Y3Ag2In3 [P-62m] by r²SCAN -> bulk modulus B0 68 GPa
ordered Hf₀.₅Ti₀.₅Ag [No. 99] by r²SCAN -> bulk modulus B0 120 GPa
Hf3VRu4 [P4/mmm] by r²SCAN -> bulk modulus B0 215 GPa
HfZrRhZn [No. 99] by r²SCAN -> bulk modulus B0 144 GPa
MoCr₃B₄ [No. 44] by r²SCAN -> bulk modulus B0 270 GPa
PdGeF₆ [No. 163] by r²SCAN -> bulk modulus B0 52 GPa
CaLa₂S₂F₄ [No. 139] by r²SCAN -> bulk modulus B0 95 GPa
Ba₄Rh [No. 65] by r2SCAN+rVV10 -> bulk modulus B0 11 GPa
La₂ScTiO₆ [No. 14] by r2SCAN+U -> bulk modulus B0 169 GPa
Nb₂VAu [No. 123] by r²SCAN -> bulk modulus B0 185 GPa
ordered Sr₀.₅Ca₁.₅Sn [No. 26] by r²SCAN -> bulk modulus B0 33 GPa
Bi(BF₄)₃ [No. 176] by r²SCAN -> bulk modulus B0 27 GPa
LiNbIrIn [F-43m] by r²SCAN -> bulk modulus B0 167 GPa
Ca₂AgAu₂Zn [No. 72] by r²SCAN -> bulk modulus B0 61 GPa
Y2IrPdGa4 [Amm2] by r²SCAN -> bulk modulus B0 110 GPa
Sb₂Se [No. 12] by r2SCAN+rVV10 -> bulk modulus B0 60 GPa
CrNiPt₂ [No. 123] by r²SCAN -> bulk modulus B0 219 GPa
SnIr₂S₅ [No. 10] by r2SCAN+rVV10 -> bulk modulus B0 57 GPa
MnSb₃(PO₄)₆ [No. 1] by r2SCAN+U -> bulk modulus B0 72 GPa
Ti₂NiRh [No. 123] by r²SCAN -> bulk modulus B0 184 GPa
Ba₆PdPtIn [No. 149] by r²SCAN -> bulk modulus B0 18 GPa
ZrRuIn₅ [No. 123] by r²SCAN -> bulk modulus B0 96 GPa
ErCu4Al8 [I4/mmm] by r²SCAN -> bulk modulus B0 115 GPa
Ag5S2F [Cm] by r²SCAN -> bulk modulus B0 66 GPa
PdPtCuGa [No. 47] by r²SCAN -> bulk modulus B0 192 GPa
SrRh₂Ga₃ [No. 63] by r²SCAN -> bulk modulus B0 102 GPa
C₈H₄N₂O₂ [No. 14] by r2SCAN+rVV10 -> bulk modulus B0 17 GPa
La₃YIn₄ [No. 123] by r²SCAN -> bulk modulus B0 54 GPa
HfTi₂NiCu₂Al₃ [No. 38] by r²SCAN -> bulk modulus B0 144 GPa
MgZrZn₆ [No. 38] by r²SCAN -> bulk modulus B0 90 GPa
Sr₄ZnIn [No. 123] by r²SCAN -> bulk modulus B0 19 GPa
Y₄Co₃Cu [No. 25] by r²SCAN -> bulk modulus B0 68 GPa